DFT results

A (100)-oriented surface of ZnCuPt₂ in #139 (9.9 Å thin film) was studied in LDA (VWN) (remark: doubtful: it includes the strain energy of another functional's geometry), where its E_surf equals 2.16 J/m2.

Within PBEsol, gamma-cesium lead iodide is found to have a direction-averaged hole mass m_h (harmonic mean) of 0.809 m₀.